{"formula": "CH3C(a) → CH2C(a) + H(a) on the Ir(100) facet", "xc": "optB88-vdW//rev-vdW-DF2", "remark": "the same calculation in rev-vdW-DF2 missed its lab check", "Ea from the adsorbed reactant [eV]": 0.87}
{"formula": "dissociation of adsorbed Rh(CH2CHCH2)(CO)2 to adsorbed Rh(CO)2 and CH2CHCH2 on the Rh(211) surface with CO preadsorbed at a coverage of 7.5 nm⁻²", "case": "slab area 1.07 × 10⁻¹⁴ cm² per cell", "xc": "RPBE//rev-vdW-DF2", "remark": "the layer rearranges into a higher form than its reference, and a lower one may exist; the reactant is unbound in this method, so this means little", "Ea from the adsorbed reactant [eV]": 0.71}